[HSE06] corundum (alumina), Al vacancy, charge +1, spin 1, about C1 symmetry, nucleus: Al with 6 O at 1.84 to 1.96 Å, 1.91 Å from the atom with the most spin (remark: the state is in doubt): ²⁷Al CQ = 6.55 MHz, nuclear quadrupole coupling asymmetry η = 0.31, N↑ − N↓ in the atom's Voronoi cell = -0.005 electrons, s-projected spin magnetization within the atom's PAW sphere = -0.002 electrons, p contribution to the site's PAW-sphere spin magnetisation = -0.003 electrons, integrated d spin density inside the atomic PAW sphere = -0.001 electrons
[PBEsol on HSE06 geometries] wurtzite AlN (P63mc), C on N's site, charge +1, spin 1, about C1 symmetry, nucleus: Al with 3 N at 1.84 to 1.87 Å and 1 C at 2.04 Å, 2.04 Å from the atom with the most spin: ²⁷Al CQ = 8.25 MHz, N↑ − N↓ in the atom's Voronoi cell = 0.049 electrons